Calculated properties

1. AgCuPO<sub>4</sub> (I-4, #82): r2SCAN+U O 2p electron count per atom (filled states) 5.1, O 2p-band center vs. VBM (occupied states) -4.03 eV
2. Sr<sub>4</sub>Mg<sub>3</sub>Ga<sub>2</sub> (C2/m, #12): r2SCAN optical absorption per unit volume of a small spherical particle in water between 400 and 700 nm 30 μm²/μm³, optical absorption per unit volume of a small spherical particle in water between 700 and 1350 nm 5.7 μm²/μm³